Calculated properties

At the scalar-relativistic Hartree-Fock level, an isolated pair of neutral Xe and Ta atoms (lowest electronic state found, relative to the separate atoms) (remark: not checked against measurements; lacks spin-orbit coupling, which matters here) shows an interaction energy ΔE_int at 1.2 Å of 147.4 eV, an interaction energy ΔE_int at 1.3 Å of 102.0 eV, an interaction energy ΔE_int at 1.4 Å of 70.67 eV, an interaction energy ΔE_int at 1.5 Å of 49.49 eV, an interaction energy ΔE_int at 1.6 Å of 34.85 eV and an interaction energy ΔE_int at 1.8 Å of 17.43 eV.

At the rev-vdW-DF2 level, the elementary step CH2C(CH2)N* + * → CH2CN* + CH2* on Si-terminated NiSi2(111) (remark: this method missed its lab check) shows an Ea from the adsorbed reactant of 1.84 eV.

At the r2SCAN-D4//ωB97X-D3(BJ) level, the gas-phase dissociative electron attachment e⁻ + InMe2(GeH3) → InMe2 + GeH3⁻ (remark: not checked against measurements) shows a thermochemical onset at 0 K of 0.89 eV.

At the r2SCAN level, a Zn atom (bonded to 4 O at 1.89 to 2.17 Å) in low-density amorphous InGaZnO4 (5.24 g/cm³) (defect-free, quenched sample 3) (remark: such values missed their lab check; a learned potential made the glass) shows a C_Q (e²qQ/h) of ⁶⁷Zn of 29.7 MHz and an EFG asymmetry parameter η of 0.08.

According to DD-RSH-CAM, substitutional bismuth on the tellurium site (BiTe) in 2H-MoTe2 (P63/mmc, hexagonal) (remark: this method missed its lab check) has a max. stable charge state q of 0.00 e and a minimum stable charge state of -1 e.

According to ωB97X-D3(BJ), gaseous ReBr2⁻ (quintet, anion of: rhenium dibromide) has a zero point energy (ZPE) of 0.036 eV.

According to PBEsol, rutile TiO2 with 4 Mg for Ti and 8 Ta for Ti in 12 formula units (lowest arrangement found, stress-free, space group P42/mnm) (remark: not checked against measurements) has a lowest optical phonon frequency at q = 0 (36-atom cell, no non-analytic correction) of 32 1/cm and an ω_max(Γ) (optical modes, 36-atom cell, no LO-TO splitting) of 879 1/cm.

At the a collision-limit estimate on ωB97M(2)//PBE0-D3(BJ) level, the gas-phase reaction GaMe3(NHMe2) → GaMe3 + HNMe2 (remark: not checked against measurements) shows a maximum possible log10 k∞ at 200 °C, k∞ in s⁻¹ of 8.9, a maximum possible log10 k∞ at 300 °C, k∞ in s⁻¹ of 10.5 and a maximum possible log10 k∞ at 400 °C, k∞ in s⁻¹ of 11.6.

At the rev-vdW-DF2 level, SiMe3(NEt2) adsorbed on Ru(0001), with a quarter layer of O in hcp hollows (2×2) (coverage 0.99 per nm², intact) (remark: not checked against measurements) shows an energy of adsorption, negative when adsorption is favorable of -1.07 eV.

At the optB88-vdW//r2SCAN+rVV10 level, the reaction Mo(PhEt)2 → C16H19Mo* + H* (by C-H scission; Mo(PhEt)2 = bis(ethylbenzene)molybdenum) at a full inhibitor layer of acetic acid (bound by AcOH → C2H3O2* + ½ H2; 7.4 per nm²), less one molecule per cell, on bare W(110) (1.48 nm² cell) (remark: not checked against measurements) shows an adsorbed-product state energy with respect to the isolated reactants of 1.04 eV.

According to transition-state theory on HSE06-D3(BJ)//r2SCAN+rVV10, the reaction Ge-H* + Hf(NMe2)4 → Ge-Hf(NMe2)3* + HNMe2 (Hf(NMe2)4 = tetrakis(dimethylamido)hafnium) on hydrogen-passivated Si0.5Ge0.5(100)-(2×1) surface with a single H on every dimer atom (1.22 nm² cell, gas at 10 Pa) (remark: r2SCAN+rVV10 missed its lab check on sticking probabilities; one random arrangement of the alloy) has an Arrhenius activation energy of the surface reaction starting from the adsorbed state at 250 °C of 0.33 eV, a common logarithm of the forward reaction rate coefficient (per second, from the adsorbed state) at 250 °C of 9.4, a log10 of the reverse rate constant in s⁻¹ at 250 °C of 9.0 and a log10 of the reaction probability at 250 °C of -2.5.

According to B2GP-PLYP-D3(BJ)//ωB97X-D3(BJ), ion-pair production in the gas phase (e + TiH2Cl2 → TiHCl2⁺ + H⁻ + e) (remark: not checked against measurements; a ground state's spin is unsure) has a thermochemical onset at 0 K of 10.27 eV.

According to r2SCAN+rVV10, wurtzite GaN with Y on 33.3% of the cation sites ((0001) film at +2% biaxial strain, one quasi-random Ga32Y16N48 cell) (remark: not checked against measurements) has an a of 3.466 Å and a lattice constant c of 5.184 Å.

At the LDA level, As-doped wurtzite GaN (8.33% anion substitution) (stress-free, Ga48N44As4 cell, uniform polarization reversal through the layered hexagonal structure) (remark: the same calculation in r2SCAN+rVV10 missed its lab check; real films switch at far lower fields) shows a theoretical intrinsic coercivity from the steepest slope of the polarization-reversal path, forward of 39.0 MV/cm and a backward intrinsic coercive field (maximum-slope estimate from the switching path) of 38.9 MV/cm.

At the a mean-field microkinetic model on RPBE//rev-vdW-DF2 (worse than guessing on published processes) level, thermally activated (plasma-free) ALD of Al3Ta on Al3Ta(110) with Al termination, half-cycles in the order TaCl5, AlH(CH3)2 (doses: 10 Pa for 2 s then 100 Pa for 10 s, with 5 s purges) (remark: this model missed its lab check; saturation is unsure, as dense layers rebuild the surface; the cycles deposit an excess of the co-reactant's metal, off the film's composition; the amount may depend on the film's assumed reach; the co-reactant alone keeps depositing its own metal) shows a net Al loading per cycle at T = 400 °C of 280 atoms/nm² and a net Ta loading per cycle at T = 400 °C of 17 atoms/nm².

At the one-shot HSE06 on r2SCAN+rVV10 orbitals and geometries level, a freestanding Hf0.5Zr0.5O2 membrane with (100) faces and 6 cation layers, derived from the polar oIII polymorph (Pca2_1) (polar axis c, Hf and Zr in alternate planes, 1×2 cell, bare, doped with 2 Gd for Hf and 1 O vacancy per 51 Å² cell, dopants in the middle layers) (remark: not checked against measurements; the doped film is only metastable) shows a dopant formation energy with bixbyite Gd2O3 as source and monoclinic HfO2 as sink of 0.608 eV per Gd.

At the DD-RSH-CAM level, Gd on Si's site in Si2ON2 (Cmc21) (remark: this method missed its lab check on levels) shows an E_ZPL (electron capture, initial charge 0) of 5.93 eV, a reorganisation energy λ for electron capture by a centre of charge 0 of 1.49 eV, an average phonon energy for electron capture in charge state 0 of 82 meV, a classical electron capture barrier for charge state 0 of 3.31 eV, a free-to-bound emission peak (radiative electron capture, initial q = 0) of 4.44 eV and an emission bandwidth at 300 K for electron capture by a center of charge 0 of 0.86 eV.

At the r2SCAN level, Hf0.5Zr0.5O2 in the monoclinic P21/c structure with 1.56% O-site vacancies, uncompensated (clamped to the polar phase's (001) plane at -2% biaxial strain, in its own lowest orientation, one quasi-random Hf16Zr16O63 cell) (remark: not checked against measurements) shows an energy relative to the polar orthorhombic Pca2_1 film of -40.4 meV per formula unit.

At the r2SCAN+rVV10 level, the reaction La-O + HF → La-F + H-O of one molecule with one La-O bond in non-crystalline LaAlO3 (at one 2.5 Å bond picked as typical, with the attacked La bonded to 6 O, and the leaving O to 1 Al and 3 La at angles of 94°, 98° and 141° to the bond) (remark: a learned potential made the glass; the molecule falls apart with no barrier) shows a theoretical cell bandgap at the Γ point after the reaction of 4.15 eV.

According to transition-state theory on ωB97M(2)//PBE0-D3(BJ), the gas-phase reaction Si(nPr)Cl3 + H2O → SiCl3(OH) + C3H8 (remark: not checked against measurements; the barrier from the reactants' complex may be much higher) has a log10 of the reaction frequency per molecule (s⁻¹) in 100 Pa of co-reactant at 200 °C of -19.8, a log10 of the reaction frequency per molecule (s⁻¹) in 100 Pa of co-reactant at 300 °C of -16.0 and a log10 of the reaction frequency per molecule (s⁻¹) in 100 Pa of co-reactant at 400 °C of -13.3.

According to HSE06-D3(BJ)//r2SCAN+rVV10, the reaction H* + H* → H2(g) (recombinative desorption) at the two atoms of one dimer (Si-H and Si-H) on H-covered Si(001)-2×1, with one Ga atom just under the site (2.36 nm² cell) (remark: not checked against measurements; its electronic state is in doubt) has an E_rxn to fully separated products of 1.26 eV and an energy change of reaction up to the adsorbed products of 1.19 eV.

At the PBEsol on HSE06 geometries level, Sb on Si's site next to interstitial C in diamond cubic Si (Fd-3m) (charge +2, spin 1/2, about Cs symmetry, nucleus: Si with 1 C at 1.77 Å and 2 Si at 2.29 Å, 1.77 Å from the atom with the most spin) (remark: another electronic state than HSE06's) shows a spin density integrated over the atom's Voronoi cell of 0.006 electrons.

According to LDA, Sr-site-substituted SrTiO3 in the perovskite structure (1 Ba per 4 f.u.) ((110) film at -2% biaxial strain, space group Pmm2, pseudocubic axes a ≤ b, single domain at 0 K and fixed strain) (remark: the same calculation in r2SCAN+rVV10 missed its lab check; functionals disagree on how polar it is; for one orientation of the dopants; seems to include a switch that may be irreversible; the cell is polar, so this may be a frozen ferroelectric's response; omits the quantum motion that keeps real SrTiO3 non-polar) has a relative permittivity normal to the film between −1 and +1 MV/cm of 271, an electric-field-induced polarisation at 1 MV/cm along the stiffer of the two film-normal directions of 13.55 μC/cm² and an energy stored per unit volume at a through-thickness field of 1 MV/cm of the stiffer polarity of 5.28 J/cm³.

According to scalar-relativistic r2SCAN, the Sb–Tl pair (neutral atoms, isolated) (lowest electronic state found, spin-unrestricted) has an expectation value of S² at a separation of 2.6 Å of 2.01.